Calculated properties

According to r²SCAN, SiC (space group P63mc, No. 186) (4H phase, sheared along [11-2-3] on (11-22), remaining stresses zero) has a shear stress (true) at 21% applied shear strain of 44.0 GPa, a shear stress (true) at 24.5% applied shear strain of 50.4 GPa, a shear stress (true) at 28% applied shear strain of 55.5 GPa, a shear stress (true) at 29.8% applied shear strain of 57.1 GPa, a shear stress (true) at 31.5% applied shear strain of 58.1 GPa and a shear stress (true) at 33.2% applied shear strain of 57.2 GPa.
According to r²SCAN, ZnO (space group P63mc, No. 186) (B4 structure, fully relaxed (pure) shear in the (0001)[1-100] system) has a shear stress (true) at 1.4% applied shear strain of 0.55 GPa, a shear stress (true) at 3.5% applied shear strain of 1.34 GPa, a shear stress (true) at 7% applied shear strain of 2.62 GPa, a shear stress (true) at 10.5% applied shear strain of 3.80 GPa, a shear stress (true) at 14% applied shear strain of 4.90 GPa and a shear stress (true) at 17.5% applied shear strain of 5.88 GPa.
At the RPBE level, an ordered alloy with S substituting for 1 of 8 N atoms in AlN (space group P63mc, No. 186) (wurtzite phase, neutral Al8N7S cell with P3m1 symmetry, sheared on the (10-10) plane in the [-12-10] direction, all other stresses relaxed to zero) shows a shear stress (true) at 1.4% applied shear strain of 1.45 GPa, a shear stress (true) at 3.5% applied shear strain of 3.60 GPa, a shear stress (true) at 7% applied shear strain of 7.00 GPa, a shear stress (true) at 10.5% applied shear strain of 10.0 GPa, a shear stress (true) at 14% applied shear strain of 12.6 GPa and a shear stress (true) at 17.5% applied shear strain of 14.5 GPa.
According to RPBE, Ge (space group Fd-3m) (in shear on (111) along [-1-12], other stresses relaxed) (remark: past the first instability in r2SCAN) has a shear stress (true) at 24.5% applied shear strain of 7.27 GPa, a shear stress (true) at 26.2% applied shear strain of 7.12 GPa and a shear stress (true) at 28% applied shear strain of 6.68 GPa.
According to PBEsol, Au (space group Fm-3m, No. 225) (fully relaxed (001)[100] shear deformation) (remark: so low a stress is rough, and there may be a later peak) has a shear stress (true) at 1.4% applied shear strain of 0.46 GPa, a shear stress (true) at 3.5% applied shear strain of 1.07 GPa, a shear stress (true) at 5.2% applied shear strain of 1.32 GPa, a shear stress (true) at 6.1% applied shear strain of 1.38 GPa, a shear stress (true) at 7% applied shear strain of 1.35 GPa and a shear stress (true) at 7.9% applied shear strain of 1.33 GPa.
At the RPBE level, CoSi2 (space group Fm-3m, No. 225) (fluorite-type structure, under a constant hydrostatic pressure of 4 GPa, in shear on (001) along [110], other stresses relaxed, stress and strain counted from the hydrostatic state) (remark: past the first instability in r2SCAN) shows a shear stress (true) at 12.2% applied shear strain of 8.59 GPa, a shear stress (true) at 13.1% applied shear strain of 8.68 GPa, a shear stress (true) at 14% applied shear strain of 8.77 GPa, a shear stress (true) at 14.9% applied shear strain of 8.88 GPa, a shear stress (true) at 15.8% applied shear strain of 9.22 GPa and a shear stress (true) at 17.5% applied shear strain of 10.8 GPa.
At the RPBE level, Al (space group Fm-3m, No. 225) (fully relaxed (001)[110] shear deformation) shows a shear stress (true) at 1.4% applied shear strain of 0.45 GPa, a shear stress (true) at 3.5% applied shear strain of 1.11 GPa, a shear stress (true) at 7% applied shear strain of 2.19 GPa, a shear stress (true) at 10.5% applied shear strain of 3.16 GPa, a shear stress (true) at 14% applied shear strain of 3.92 GPa and a shear stress (true) at 17.5% applied shear strain of 4.47 GPa.
According to RPBE, Rh (space group Fm-3m, No. 225) (fully relaxed (111)[-1-12] shear deformation) has a shear stress (true) at 21% applied shear strain of 18.3 GPa, a shear stress (true) at 24.5% applied shear strain of 18.0 GPa and a shear stress (true) at 28% applied shear strain of 16.8 GPa.